DFT results

We ran r²SCAN on the O-site N dopant in amorphous InGaZnO (In/Ga/Zn = 10/1/1) (charge 0, with N bonded to In at 2.05 Å, In at 2.12 Å, In at 2.16 Å) (remark: a learned potential made the glass) and found that its Bader charge on that N atom is -1.11 e.
When an excess oxygen atom in a-Ti35Al15N50 (in one cell, at the most stable site, with nearby atoms Al 1.78, Ti 1.95, Ti 2.37, Ti 2.45 Å away) is calculated with r²SCAN (remark: a most stable site has a host atom moved to another place, and a lower one may have been missed; a learned potential made the glass), the Bader atomic charge q(O) is -1.45 e, the approximate partial molar volume of oxygen (per atom) is 7.0 Å3, the change in the cell's magnetic moment on adding O is -0.27 μB and the greatest distance moved by a host atom (one of the nitrogen atoms) is 2.32 Å.
We ran HSE06 on interstitial H near the a-HfO2/a-Al2O3 interface (0.8 Å into the amorphous Al2O3 from interface 2, bonded to 1 O at charge +1, bonded to 2 Hf at charge -1, Fermi level at the VBM of amorphous HfO2, against H2 molecules) (remark: one site in one model; its depth differs with its charge; not checked against measurements) and found that its defect formation energy in charge state +1 is -2.90 eV.
We ran HSE06 on r2SCAN geometries on a Zn atom (neighbours O at 1.95, 2.01, 2.04 and 2.05 Å; nearest metal Zn at 2.78 Å; 2.26 Å from the defect) at an O vacancy holding one H (charge 0; as H on metal; the missing O was bonded to 1 In and 2 Zn; nearest metals In at 1.7 Å, Zn at 2.2 Å, Zn at 2.5 Å, Zn at 2.6 Å and Zn at 3.1 Å) in amorphous ternary oxide containing indium and zinc in a mole ratio of 1 to 5 (remark: a learned potential made the glass; this form is never the stable one in HSE06) and found that its l = 0 component of the spin population in the atom's PAW augmentation sphere is -0.001 electrons, its on-site p spin magnetisation within the PAW radius is -0.001 electrons and its spin-up minus spin-down d occupation in the atom's PAW sphere is 0.001 electrons.
When the reaction Si-Si + H2O → Si-OH + H-Si of one molecule with one Si-Si bond in Si40O70 model of amorphous SiOₓ with x = 1.75 (mean over 3 typical bonds) is calculated with PBE0-D3(BJ) on r2SCAN+rVV10 geometries (remark: barely checked against measurements; the glass is a bond-switching model; probably about 0.2 eV too low, to judge by coupled cluster on molecules; many such bonds gave no path), the transition state energy ETS (referenced to the free gas and pristine glass) is 1.87 eV and the reaction barrier measured from the molecule's most stable state beside the bond is 2.09 eV.
When the gas-phase reaction GaMe2(OiPr) → GaMe2(OH) + propene is calculated with PBE0-D3(BJ) (remark: not checked against measurements), the enthalpy change of the reaction at 298 K is 66.8 kJ/mol and the reaction entropy at 298 K and 1 bar is 177 J/(mol K).
When Al0.75Sc0.25N in the flat-layer P6_3/mmc-type hexagonal structure (planarity imposed), 8.33% of cation sites occupied by Ga (clamped to the wurtzite phase's (0001) plane at +1% biaxial strain, one quasi-random Al32Sc12Ga4N48 cell) is calculated with r²SCAN (remark: not checked against measurements), the lattice parameter a is 3.259 Å and the unit-cell parameter c is 4.477 Å.
When MoCl5 adsorbed on a full inhibitor layer of acetylacetone (enol) (bound by Hacac → C5H7O2* + ½ H2; 2.5 per nm²), less one molecule per cell, on clean ruthenium (0001) surface (1.57 nm² cell, gas at 10 Pa) is calculated with transition-state theory on r2SCAN+rVV10 (remark: not checked against measurements; with estimated vibrations), the log₁₀ of the equilibrium fractional surface coverage of the undissociated molecule at 400 °C, reactions excluded is 0.0.
We ran HSE06-D3(BJ)//r2SCAN+rVV10 on HfCl4 adsorbed on a full inhibitor layer of butanethiol (bound by BuSH + OH* → C4H9S* + H2O; 5.7 per nm²) on native cobalt oxide, modelled as wurtzite CoO(0001) with 5.7 bridging OH/nm² (1.40 nm² cell) (remark: not checked against measurements) and found that its adsorption energy of the intact molecule, negative when bound is -0.37 eV.
When RuO4 adsorbed on a full inhibitor layer of benzenethiol (bound by PhSH + NH2* → C6H5S* + NH3; 3.4 per nm²), less one molecule per cell, on NH2/NH-terminated amorphous Si3N4 (4.3 NH2/nm², 4.3 NH/nm²) (1.16 nm² cell) is calculated with HSE06-D3(BJ)//r2SCAN+rVV10 (remark: not checked against measurements; one patch of a glass that a learned potential made; the slab has a lower form), the adsorption energy of the intact molecule, negative when bound is -0.55 eV.
When Al(CH3)Cl2 adsorbed on Al/Sc-terminated Al3Sc(111) is calculated with rev-vdW-DF2 (remark: this method missed its lab check on binding energies), the free energy of adsorption with harmonic vibrational contributions at 200 °C and 10 Pa is -0.43 eV, the free energy of adsorption with harmonic vibrational contributions at 300 °C and 10 Pa is -0.18 eV and the free energy of adsorption with harmonic vibrational contributions at 400 °C and 10 Pa is 0.07 eV.
We ran LAK ΔSCF on r2SCAN geometries on an O atom (neighbours In at 2.16 Å (which has 5 O), In at 2.27 Å (5 O), In at 2.29 Å (6 O), In at 2.38 Å (6 O); 2.02 Å from the defect) at an O vacancy (charge +2; the missing O was bonded to 3 In and 1 Ga; nearest metals In at 2.0 Å, In at 2.4 Å, In at 2.7 Å, Ga at 2.9 Å and In at 3.2 Å) in amorphous InGaZnO_x (In/Ga/Zn molar ratio 4/2/3) (remark: not checked against measurements; a learned potential made the glass; without the cell's charged background, about 0.2 eV higher per unit of positive charge) and found that its O 1s BE shift vs. mean O BE of the defect-free film is 0.08 eV.
We ran rev-vdW-DF2 on Rh(111) with subsurface interstitial N (the most weakly bound atom of an adsorbed layer of 10.6 N atoms/nm² (6 per cell), with the others left on the surface, most stable site up to 2.15 Å deep) and found that its N vib. freq. (fixed host, min. of 3 modes) is 562 cm⁻¹, its vibrational wavenumber of N in the frozen host (intermediate mode of three) is 578 cm⁻¹ and its N local vibrational mode (LVM) frequency, highest of three, host frozen is 666 cm⁻¹.
We ran transition-state theory on rev-vdW-DF2//r2SCAN+rVV10 on the reaction MoO2Cl2 → MoO2Cl* + Cl* at a full inhibitor layer of acetic acid (bound by AcOH → C2H3O2* + ½ H2; 6.7 per nm²), less one molecule per cell, on bare Cu(111) (1.48 nm² cell, gas at 10 Pa) (remark: not checked against measurements; from a constrained structure, not a true saddle; the inhibitors move aside, over an unknown barrier; the top may be a constrained point on the way into the layer; with estimated vibrations) and found that its decadic logarithm of the rate coefficient in s⁻¹ for reaction out of the adsorbed state at 400 °C is 9.6, its log10(k_rev/s⁻¹) at 400 °C is 7.7 and its log10 of the site-normalized forward reaction rate in s⁻¹ at 400 °C, treating the reaction as irreversible is 0.1.
We ran PBEsol on Pca2_1 Hf0.5Zr0.5O2:(Al,Y) with 6.25% Al and 6.25% Y on the cation sublattice and 3.12% charge-compensating V_O on the O sublattice (stress-free, one quasi-random Hf14Zr14Al2Y2O62 cell) and found that its mean static relative permittivity at constant strain is 26.6, its ε11^S (static, a = long axis) is 21.6, its εb at fixed strain (static) is 27.2 and its static dielectric tensor component ε33 at fixed strain, with 3 along the polar axis c is 31.1.
When an O atom (in C4H8O; bonded to C, and to Si of the surface) of reacted butanal (inserted into a surface Si-Si bond) on (OH + H)/Si(100)-(2×1) (one pair per dimer, all OH on one side of the row) (coverage 0.85 per nm²) is calculated with PBEsol ΔSCF on r2SCAN+rVV10 geometries (remark: other products may be lower), the O 1s core-level binding energy (CLBE, from the surface's pre-adsorption vacuum level, aligned to one measured peak) is 536.14 eV.
When the gas-phase reaction [Ga(vinyl)3]2 → 2 Ga(vinyl)3 is calculated with ωB97M-V//PBE0-D3(BJ) (remark: not checked against measurements; the dimer is a loose pair), the enthalpy change of dissociation at 298 K is 62.0 kJ/mol, the reaction Gibbs free energy at 298 K and 1 bar is 8 kJ/mol, the reaction Gibbs free energy at 500 K and 1 bar is -30 kJ/mol and the reaction Gibbs free energy at 700 K and 1 bar is -67 kJ/mol.
When gaseous Ge(O)Me (name: methyloxogermanium) is calculated with ωB97X-D3(BJ), the E_ZPE is 1.035 eV, the harmonic wavenumber of the lowest-frequency vibration is 77 cm⁻¹ and the max. harmonic vib. freq. is 3200 cm⁻¹.
We ran PBE0-D3(BJ)//ωB97X-D3(BJ) on the TiHF⁻ + F dissociation channel of electron attachment to an isolated TiHF2 molecule (remark: not checked against measurements; a ground state's spin is unsure) and found that its thermodynamic threshold energy at 0 K is 5.59 eV.
We ran transition-state theory on HSE06-D3(BJ)//r2SCAN+rVV10 on the reaction O-[C3H9Si]* + MoO2Cl2 → O-MoOCl2(O[C3H9Si])* at a full inhibitor layer of (dimethylamino)trimethylsilane (bound by SiMe3(NMe2) + H* → SiC3H9* + C2H7N; 2.7 per nm²) on W native oxide, modeled as a-WO3 with 4.1 OH/nm² (1.46 nm² cell, gas at 10 Pa) (remark: not checked against measurements; one patch of a glass that a learned potential made; the product can fall back, so it assumes a further step that takes 1 s; with estimated vibrations) and found that its log10 of the net rate per site in s⁻¹ at 250 °C, ignoring competing reactions is -15.5, its log10 of the net rate per site in s⁻¹ at 400 °C, ignoring competing reactions is -12.9 and its log10 of the net rate per site in s⁻¹ at 550 °C, ignoring competing reactions is -13.0.
We ran RPBE on r2SCAN geometries on Al in solid solution in orthorhombic TiSi2 (titanium disilicide) (Fddd, orthorhombic) (rich limits set by the pure elements or spontaneous vacancies, ignoring other compounds) (remark: the same calculation in r2SCAN missed its lab check) and found that its equilibrium activation energy for diffusion by the Si vacancy mechanism, relative to its most stable site (Ti-rich limit) is 2.22 eV and its activation energy for Si-vacancy-mediated diffusion at equilibrium under Si-rich conditions, referenced to the most stable site is 2.99 eV.
We ran r²SCAN on an In atom (bonded to 5 O; 3.75 Å from the defect) at an O vacancy holding one H (charge -1; as H on metal; the missing O was bonded to 3 In; nearest metals In at 1.8 Å, In at 1.9 Å, In at 2.2 Å, In at 3.5 Å and In at 3.5 Å) in a-In2O3 (remark: such values missed their lab check, which had only other elements; a learned potential made the glass; it may ionize in a larger cell; metals trap two of the electrons, and in HSE06 such forms are almost never as stable as charge +1) and found that its QCC C_Q for In-115 is -377 MHz and its ηQ is 0.63.
We ran ωB97X-D3(BJ) on gaseous SOI2⁻ (doublet, anion of: diiodooxosulfur) and found that its S–O separation is 1.465 Å, its central atom–ligand distance d(S–I) is 2.743 Å, its I–S–I interatomic angle is 157 degrees and its I–S–O interatomic angle is 102 degrees.
We ran RPBE//rev-vdW-DF2 on loss of one I atom from adsorbed SiCl3I to the surface, forming SiCl3* and I*, on Si-terminated TaSi2(10-12) (remark: not checked against measurements; the surface itself rearranges) and found that its ΔrE for separately adsorbed species is -0.82 eV.
We ran ωB97M-V//ωB97X-D3(BJ) on loss of F⁺ from gas-phase AsF3⁺ leaving neutral AsF2 (remark: not checked against measurements) and found that its ΔE_diss(0 K) is 10.07 eV.
We ran rev-vdW-DF2 on the reaction CN* → C* + N* on Si-terminated MnP-type RhSi(011) (axes b < a < c) (remark: the barrier may be too low, as DFT didn't follow the whole path) and found that its stretched C-N bond length in the TS geometry (bond breaking) is 2.20 Å, its ν‡ (magnitude of the imaginary frequency, fixed slab) is 179 cm⁻¹, its net Bader charge of the adsorbate at the transition state is -1.91 e and its zero-point vibrational energy correction to the forward reaction barrier is -0.06 eV.
We ran HSE06-D3//r2SCAN+rVV10 on aniline adsorbed on bare β-Ga2O3(010) (coverage 0.73 per nm², intact) (remark: the surface is metastable, as it has a lower form) and found that its ΔE_ads (negative means binding) is -2.30 eV.
When inward transport of oxygen atoms at the (110)-oriented niobium surface (1.6 O atoms/nm², from its most stable site up to 2.15 Å deep to that 2.15 to 4.3 Å deep) is calculated with BEEF-vdW on rescaled rev-vdW-DF2 geometries, the overall ΔE‡ (no ZPE correction) is 0.83 eV.
We ran PBEsol ΔSCF on HSE06 geometries on an O atom (bonded to 3 Al at 1.77 to 1.85 Å; 1.6 Å into the amorphous Al2O3 from the interface) in a stack of a-Al2O3/a-InGaZn4O7 stack (remark: atoms' shifts narrowly missed their lab check; one small model of the interface; includes this model's interface dipole) and found that its O 1s binding energy shift relative to the average inside the amorphous InGaZn4O7 is 0.17 eV, its initial-state shift ΔEB of the O 1s level relative to its mean in the interior of the amorphous InGaZn4O7 is -1.22 eV and its total minus initial-state O 1s core-level shift (both relative to the mean line inside the amorphous InGaZn4O7) is 1.39 eV.
When the H–Os pair (neutral atoms, isolated) (lowest electronic state found, classical scattering by the repulsive part of the potential, by centre-of-mass energy) is calculated with scalar-relativistic MP2 (remark: not checked against measurements), the cross section for momentum transfer at an energy of 100 eV is 1.18 Å² and the cross section for momentum transfer at an energy of 300 eV is 0.588 Å².
When interstitial C near the interface of SiO2 on the polar faces of 4H-SiC (1.0 Å into the amorphous SiO2 from interface 1, the Si face, (0001), of 4H-SiC against SiO2, bonded to 1 H + 1 O + 1 Si at charge +2, bonded to 1 O + 3 Si at charge -2) is calculated with TASK (remark: one site in one model; the defect moves or rebonds away from this site; the same calculation in HSE06 missed its lab check), the effective U for charge state +1 is -0.73 eV.
When a silicon-on-rhodium antisite defect (Si(Rh)) in orthorhombic Rh2Si (Pnma, orthorhombic) (site of multiplicity 4 and symmetry .m., lowest such form found) is calculated with PBEsol + dilute-defect thermodynamics (remark: not checked against measurements), the apparent activation energy of defect formation at 300 °C in the perfectly stoichiometric compound is 2.64 eV, the effective defect formation energy E_f,eff from the local Arrhenius slope of concentration at 300 °C, off-stoichiometric with 0.2 at.% excess Rh is 4.18 eV and the effective defect formation energy E_f,eff from the local Arrhenius slope of concentration at 300 °C, off-stoichiometric with 0.2 at.% excess Si is 0.02 eV.